DFT results

[transition-state theory on r2SCAN+rVV10 (no better than guessing on published processes)] bare W(110) versus 4H-SiC(0001), with one H on each top Si atom, initial uptake of tetrakis(dimethylamido)hafnium after the inhibitor aniline (100 Pa; a full layer wherever it stays), precursor at 10 Pa (remark: this method missed its lab check on sticking probabilities; first steps on ideal surfaces, not a film's selectivity; this approach missed its lab check on selectivity; uptake on H-terminated SiC is rough; uptake on W(110) is rough): log10 of the uptake rate on W(110) over that on H-terminated SiC (150 °C) = 10.7, log10 of the uptake rate on W(110) over that on H-terminated SiC (250 °C) = 8.4, log10 of the uptake rate on W(110) over that on H-terminated SiC (350 °C) = 6.8